DFT results

DFT-PBEsol predicts that RuCoNiAl6 in P3m1, no. 156 has a density of electronic states g(E) within roughly 0.4 eV on either side of the Fermi level of 0.515 states/eV per atom.
DFT-PBE predicts that CsLaBi2O7 in P4/mmm, no. 123 (on the lattice of CsLaNb2O7) (remark: doubtful) has a density of electronic states g(E) within roughly 0.4 eV on either side of the Fermi level of 0.081 states/eV per atom.
DFT-r2SCAN gives ordered Hf0.25Ti0.75Si in P2_1/m, no. 11 (P21/m order with 40% unlike pairs) a density of electronic states g(E) within roughly 0.4 eV on either side of the Fermi level of 0.350 states/eV per atom and an energy per atom referenced to the P21/m-ordered phase with 30% unlike pairs of -1.389 meV atom⁻¹.
DFT (LDA) gives NiNb2S5 in Cmcm, no. 63 (-0.75% biaxial strain in the (010) plane) a density of electronic states g(E) within roughly 0.4 eV on either side of the Fermi level of 0.291 states/eV per atom.
DFT-r2SCAN predicts that HfTaMoC3 in P-3m1, no. 164 (at 20 GPa) has a density of electronic states g(E) within roughly 0.4 eV on either side of the Fermi level of 0.312 states/eV per atom.
DFT-r2SCAN predicts that NbCr3C4 in C2/m, no. 12 (no spin) has a density of electronic states g(E) within roughly 0.4 eV on either side of the Fermi level of 0.870 states/eV per atom.
BLYP predicts that Cr2MoN3 in P-62c, no. 190 has a density of electronic states g(E) within roughly 0.4 eV on either side of the Fermi level of 0.717 states/eV per atom, a DOS spin polarization near E_F of 14.26 % and a largest atomic spin magnetic moment of 0.829 μB.
rev-vdW-DF2 gives Cu2SSe in P3m1 (-0.5% uniaxial strain along [11-20]) a density of electronic states g(E) within roughly 0.4 eV on either side of the Fermi level of 0.331 states/eV per atom, a strain energy of 0.108 meV atom⁻¹ and a σ (uniaxial, tension positive) of -0.328 GPa.
DFT-PBE gives V8Al2C3N3 in P3m1, no. 156 (on the lattice of Ti8Al2C3N3) a density of electronic states g(E) within roughly 0.4 eV on either side of the Fermi level of 0.655 states/eV per atom.
DFT-PBE predicts that Li5Ta4O8 in F-43m, no. 216 (remark: doubtful: the cells may differ in a second way, such as a distortion that only some of them made, so their differences needn't come from the stated change) has a density of electronic states g(E) within roughly 0.4 eV on either side of the Fermi level of 0.381 states/eV per atom.
DFT-PBEsol gives FePt2Ni9 in P4/mmm, no. 123 (+2% biaxial strain in the (110) plane) a density of electronic states g(E) within roughly 0.4 eV on either side of the Fermi level of 1.291 states/eV per atom, a DOS spin polarization near E_F of -51.90 %, a largest atomic spin magnetic moment of 2.859 μB, a strain energy of 11.62 meV atom⁻¹ and an average in-plane normal stress (+ tensile, − compressive) of 8.294 GPa.
DFT-PBE predicts that LaNi3 in R-3m, no. 166 (at 12 GPa) (remark: doubtful) has a density of electronic states g(E) within roughly 0.4 eV on either side of the Fermi level of 0.746 states/eV per atom.
vdW-DF-cx gives SnCdO2 in P4mm, no. 99 (at 3 GPa) (remark: doubtful: the average over energy may be far from the value at the Fermi level itself, and can even change the other way) a density of electronic states g(E) within roughly 0.4 eV on either side of the Fermi level of 0.307 states/eV per atom.
DFT-PBE gives WNb2VO8 in Pm, no. 6 a density of electronic states g(E) within roughly 0.4 eV on either side of the Fermi level of 0.586 states/eV per atom and a largest atomic spin magnetic moment of 0.000 μB.
DFT-r2SCAN predicts that AlTaSe4 in I4_1md, no. 109 has a density of electronic states g(E) within roughly 0.4 eV on either side of the Fermi level of 0.196 states/eV per atom.
DFT-PBEsol gives Zr3Al3C5 in P63/mmc (on the lattice of Ti3Al3C5) a density of electronic states g(E) within roughly 0.4 eV on either side of the Fermi level of 0.087 states/eV per atom.